Simulation summary

monoclinic ZrO2, substitutional platinum impurity at the zirconium site, charge -1, spin 1/2, about C1 symmetry, nucleus: Zr with 7 O at 1.99 to 2.32 Å, 3.97 Å from the atom with the most spin / PBEsol on HSE06 geometries (remark: not checked against measurements; this charge is never the stable one) / quadrupole coupling eQVzz/h of ⁹¹Zr: -31.1 MHz